At the DD-RSH-CAM level, a neutral arsenic-on-gallium antisite defect (AsGa) (site 5 of 5) in orthorhombic ordered GaP₀.₁₂₅As₀.₈₇₅ [Pmm2] (32-atom cell) shows a calculated widest gap in the density of states around E_F of 0.484 eV and a calculated electronic gap between occupied and empty levels of 0.484 eV. At the PBEsol level, monoclinic V₉ZnSi₁₇ [C2] shows an average DOS within approximately ±0.4 eV of the Fermi level of 0.461 states/eV per atom.